Computed values

We ran PBEsol on HSE06 geometries on interstitial N next to interstitial O in 4H-SiC (P63mc) (4H polytype, charge 0, spin 1/2, about Cs symmetry) (remark: this charge is never the stable one) and found that its net spin magnetization summed over all C sites is 0.41 electrons, its net spin magnetization summed over all N sites is 0.29 electrons, its net spin magnetization summed over all O sites is 0.09 electrons and its net spin magnetization summed over all Si sites is 0.21 electrons.